First-principles data

LC-ωPBE-D3(BJ)/SMD//B3LYP-D4 gives the aqueous cleavage of the Ti-O bond of Ti(OH)3-OSi(OH)3 (a cluster model of a silicate of Ti) by acid hydrolysis with H3O⁺ (3 further explicit waters, etchant at 1 mol/L, hydrolysis) (remark: this method missed its lab check; the metal has fewer neighbors than in many solids, so may react far more easily than its film; the metal may hold too few waters; ωB97M-V's barriers on metals are below measured ones; forms with a further bridge, which can be much lower, were left out) an activation free energy at 25 °C (largest rise from the reactants or any earlier minimum) of 38.2 kJ/mol and a log10 of the Eyring rate constant per bond (s⁻¹) at 25 °C and 1 M etchant of 6.1.

LC-ωPBE-D3(BJ)/SMD//B3LYP-D4 predicts that acid hydrolysis of the Si–N bond in the SiCN cluster model Si(NH2)3-N(CH3)2 by aqueous H3O⁺ (3 further explicit waters, etchant at 1 mol/L, associative path) (remark: this method missed its lab check; probably overstates the barrier, as another protonated group would leave first; ωB97M-V's Si-N barriers are far below those from measured etch rates) has an activation free energy at 25 °C (largest rise from the reactants or any earlier minimum) of 39.3 kJ/mol and a log10 of the Eyring rate constant per bond (s⁻¹) at 25 °C and 1 M etchant of 5.9.

ωB97M-V/C-PCM//B3LYP-D4 predicts that the cleavage of the Si–Si bond in the Si cluster model SiH2(SiH3)-SiH3 by aqueous OH⁻ (3 further explicit waters, etchant at 1 mol/L, associative path) (remark: this method missed its lab check) has an activation free energy at 25 °C (largest rise from the reactants or any earlier minimum) of 46.0 kJ/mol and a log10 of the Eyring rate constant per bond (s⁻¹) at 25 °C and 1 M etchant of 4.7.

ωB97M-V/SMD//B3LYP-D4 gives the aqueous Si-Si cleavage reaction between HF and the Si(OH)3-SiH3 cluster model of silicon (3 further explicit waters, etchant at 1 mol/L, an alternative to the lowest path found, associative path) (remark: this method missed its lab check) an activation free energy at 25 °C (largest rise from the reactants or any earlier minimum) of 75.3 kJ/mol.

ωB97M-V/SMD//B3LYP-D4 gives the aqueous oxidation of the Si-H bond of Si(OSiH3)2(SiH3)-H (a cluster model of silicon's native oxide) by peracetic acid (3 further explicit waters, etchant at 1 mol/L, multistep oxidation) (remark: this method missed its lab check) an activation free energy at 25 °C (largest rise from the reactants or any earlier minimum) of 101.5 kJ/mol, a log10 of the Eyring rate constant per bond (s⁻¹) at 25 °C and 1 M etchant of -5.0 and a log_10 of the per-bond second-order Eyring rate constant (M⁻¹ s⁻¹) at 25 °C in the dilute limit of -5.0.

LC-ωPBE-D3(BJ)/SMD//B3LYP-D4 predicts that aqueous Y-O scission with HF2⁻ as the etching species (YF2(H2O)-OY(OH)2(H2O) cluster for Y2O3) (3 further explicit waters, etchant at 1 mol/L, an alternative to the lowest path found, a path on which the metal first binds the new group) (remark: this method missed its lab check; the metal has fewer neighbors than in many solids, so may react far more easily than its film; the metal may hold too few waters; ωB97M-V's barriers on metals are below measured ones; forms with a further bridge, which can be much lower, were left out) has an activation free energy at 25 °C (largest rise from the reactants or any earlier minimum) of 42.4 kJ/mol.

ωB97M-V/SMD//B3LYP-D4 predicts that the aqueous cleavage of the Si-O bond of Si(CH3)(OH)2-OSi(OH)3 (a cluster model of a low-k organosilicate) by HF (3 further explicit waters, etchant at 1 mol/L, an alternative to the lowest path found, associative path) (remark: this method missed its lab check) has an activation free energy at 25 °C (largest rise from the reactants or any earlier minimum) of 76.9 kJ/mol.

ωB97M-V/SMD//B3LYP-D4 gives W–O bond cleavage in WO2(OH)-OWO2OH (a cluster model of WO3) by aqueous NH2OH attacking through its O atom (3 further explicit waters, etchant at 1 mol/L, a path on which the metal first binds the new group) (remark: this method missed its lab check; rough, as its top isn't a saddle; B3LYP-D4 and ωB97M-V disagree, so the saddle may be misplaced; the metal has fewer neighbors than in many solids, so may react far more easily than its film; the metal may hold too few waters; ωB97M-V's barriers on metals are below measured ones; forms with a further bridge, which can be much lower, were left out) an activation free energy at 25 °C (largest rise from the reactants or any earlier minimum) of 72.5 kJ/mol and a log10 of the Eyring rate constant per bond (s⁻¹) at 25 °C and 1 M etchant of 0.1.

LC-ωPBE-D3(BJ)/SMD//B3LYP-D4 predicts that the aqueous cleavage of the Si-O bond of Si(OPO(OH)2)(OSiH3)2-OSiH3 (a cluster model of SiO2) by H3PO4 (3 further explicit waters, etchant at 1 mol/L, an alternative to the lowest path found, associative path) (remark: this method missed its lab check) has an activation free energy at 25 °C (largest rise from the reactants or any earlier minimum) of 43.4 kJ/mol.

r²SCAN-D4/SMD//B3LYP-D4 gives the aqueous reaction Si(OH)3-NH2 + OH⁻ (Si–N scission, SiN_x cluster model) (3 further explicit waters, etchant at 1 mol/L, associative path) (remark: this method missed its lab check; ωB97M-V's Si-N barriers are far below those from measured etch rates) an activation free energy at 25 °C (largest rise from the reactants or any earlier minimum) of 50.9 kJ/mol and a log10 of the Eyring rate constant per bond (s⁻¹) at 25 °C and 1 M etchant of 3.9.

ωB97M-V/C-PCM//B3LYP-D4 predicts that the aqueous cleavage of the Si-O bond of Si(OH)3-OAs(OH)2 (a cluster model of arsenic-doped oxide) by HF (3 further explicit waters, etchant at 1 mol/L, associative path) (remark: this method missed its lab check) has an activation free energy at 25 °C (largest rise from the reactants or any earlier minimum) of 49.0 kJ/mol and a log10 of the Eyring rate constant per bond (s⁻¹) at 25 °C and 1 M etchant of 4.2.

PBE0-D3(BJ)/SMD//B3LYP-D4 gives the wet chemical oxidation of the In-P bond in InP (cluster model InCl2(H2O)-PH2) by aqueous H2O2 (3 further explicit waters, etchant at 1 mol/L, multistep oxidation) (remark: this method missed its lab check; the metal has fewer neighbors than in many solids, so may react far more easily than its film; the metal may hold too few waters; ωB97M-V's barriers on metals are below measured ones) an activation free energy at 25 °C (largest rise from the reactants or any earlier minimum) of 104.7 kJ/mol and a log10 of the Eyring rate constant per bond (s⁻¹) at 25 °C and 1 M etchant of -5.5.

ωB97M-V/SMD//B3LYP-D4 predicts that aqueous-phase NH2O⁻ attack cleaving the B–O linkage of a B(OH)2-OSi(OH)3 cluster representing borosilicate glass (3 further explicit waters, etchant at 1 mol/L, associative path) (remark: this method missed its lab check) has an activation free energy at 25 °C (largest rise from the reactants or any earlier minimum) of 45.1 kJ/mol and a log10 of the Eyring rate constant per bond (s⁻¹) at 25 °C and 1 M etchant of 4.9.

r²SCAN-D4/SMD//B3LYP-D4 predicts that Ge–O bond cleavage in GeF3-OSiH3 (a cluster model of SiGe oxide) by HF and H3O⁺ in aqueous solution (3 further explicit waters, etchant at 1 mol/L, its parts already together, associative path) (remark: this method missed its lab check; rough, as its top isn't a saddle) has an activation free energy at 25 °C (largest rise from the reactants or any earlier minimum) of 40.0 kJ/mol and a lg(k/s⁻¹) per bond from Eyring theory at 25 °C and c(preassociated etchant) = 1 mol/L of 5.8.

ωB97M-V/C-PCM//B3LYP-D4 predicts that acid hydrolysis of the Si–O bond in the SiO2 cluster model Si(OH)2F-OSi(OH)3 by aqueous H3O⁺ (3 further explicit waters, etchant at 1 mol/L, associative path) (remark: this method missed its lab check; probably too high, as the hydronium must stay beside the bond) has an activation free energy at 25 °C (largest rise from the reactants or any earlier minimum) of 85.6 kJ/mol and a log10 of the Eyring rate constant per bond (s⁻¹) at 25 °C and 1 M etchant of -2.2.

LC-ωPBE-D3(BJ)/SMD//B3LYP-D4 predicts that the aqueous cleavage of the Si-Si bond of Si(SiH3)2(OH)-SiH3 (a cluster model of silicon) by HF2⁻ (3 further explicit waters, etchant at 1 mol/L, an alternative to the lowest path found, associative path) (remark: this method missed its lab check) has an activation free energy at 25 °C (largest rise from the reactants or any earlier minimum) of 100.3 kJ/mol.

r²SCAN-D4/SMD//B3LYP-D4 gives the aqueous cleavage of the Sn-O bond of Sn(CH3)(OH)2-OSn(OH)2CH3 (a cluster model of a tin-oxo resist) by water (helped by NH3) (3 further explicit waters, etchant at 1 mol/L, hydrolysis) (remark: this method missed its lab check; rough, as its top isn't a saddle; the metal has fewer neighbors than in many solids, so may react far more easily than its film; the metal may hold too few waters; ωB97M-V's barriers on metals are below measured ones; forms with a further bridge, which can be much lower, were left out) an activation free energy at 25 °C (largest rise from the reactants or any earlier minimum) of 26.0 kJ/mol and a log10 of the Eyring rate constant per bond (s⁻¹) at 25 °C and 1 M etchant of 8.2.

r²SCAN-D4/SMD//B3LYP-D4 gives the aqueous cleavage of the Hf-O bond of Hf(OH)3-OTi(OH)3 (a cluster model of doped or mixed HfO2) by H2O2 (keeping its O-O bond) (3 further explicit waters, etchant at 1 mol/L, a path on which the metal first binds the new group) (remark: this method missed its lab check; the metal has fewer neighbors than in many solids, so may react far more easily than its film; the metal may hold too few waters; ωB97M-V's barriers on metals are below measured ones; forms with a further bridge, which can be much lower, were left out) a Δ‡G at 25 °C (greatest increase from the reactants or any preceding local minimum, counting those off the path) of 70.1 kJ/mol and a log10 of the Eyring rate constant per bond (s⁻¹) at 25 °C and 1 M etchant of 0.5.

ωB97M-V/SMD//B3LYP-D4 predicts that HF-mediated Si–N bond cleavage in the Si(NH2)2F-NH2 cluster model of SiN_x in water (3 further explicit waters, etchant at 1 mol/L, an alternative to the lowest path found, associative path) (remark: this method missed its lab check; ωB97M-V's Si-N barriers are far below those from measured etch rates) has an activation free energy at 25 °C (largest rise from the reactants or any earlier minimum) of 42.8 kJ/mol.

ωB97M-V/C-PCM//B3LYP-D4 gives the wet-etch step in which HF2⁻(aq) cleaves the Si-Si bond of SiH3-SiH3 (cluster model of Si) (3 further explicit waters, etchant at 1 mol/L, associative path) (remark: this method missed its lab check) an activation free energy at 25 °C (largest rise from the reactants or any earlier minimum) of 93.4 kJ/mol and a log10 of the Eyring rate constant per bond (s⁻¹) at 25 °C and 1 M etchant of -3.6.

PBE0-D3(BJ)/SMD//B3LYP-D4 predicts that the aqueous-phase oxidation of SiF3-SnH3 (a cluster representing SiGeSn) at the Si-Sn bond by the HO2⁻ ion (3 further explicit waters, etchant at 1 mol/L, an alternative to the lowest path found, multistep oxidation) (remark: this method missed its lab check; rough, as a constrained structure stands in for a saddle) has an activation free energy at 25 °C (largest rise from the reactants or any earlier minimum) of 41.0 kJ/mol.

ωB97M-V/C-PCM//B3LYP-D4 gives the aqueous cleavage of the Ge-F bond of [GeF5-F]²⁻ by OH⁻ (3 further explicit waters, etchant at 1 mol/L, dissociative path) (remark: this method missed its lab check; continuum solvation is poor at so high a charge; rough, as its top isn't a saddle) an activation free energy at 25 °C (largest rise from the reactants or any earlier minimum) of 156.3 kJ/mol and a log10 of the Eyring rate constant per bond (s⁻¹) at 25 °C and 1 M etchant of -14.6.

ωB97M-V/C-PCM//B3LYP-D4 gives Si-Si scission by H2O(l) (Si model cluster: Si(SiH3)2(OH)-SiH3) (2 further explicit waters, in pure water, an alternative to the lowest path found, associative path) (remark: this method missed its lab check) an activation free energy at 25 °C (largest rise from the reactants or any earlier minimum) of 128.0 kJ/mol.

DLPNO-CCSD(T)/CBS//B3LYP-D4 plus ωB97M-V/SMD solvation predicts that the aqueous cleavage of the B-O bond of [B(OH)2F-OSiH3]⁻ (a cluster model of borosilicate glass) by OH⁻ (3 further explicit waters, etchant at 1 mol/L, dissociative path) (remark: this method missed its lab check; continuum solvation is poor at so high a charge) has an activation free energy at 25 °C (largest rise from the reactants or any earlier minimum) of 83.4 kJ/mol and a log10 of the Eyring rate constant per bond (s⁻¹) at 25 °C and 1 M etchant of -1.8.